V2P in Pnma, r2SCAN structure, axes b < a < c by HSE -> ballistic-limit conductance per cross-sectional area, current crossing the (111) plane 0.572 ×10¹⁵ S/m²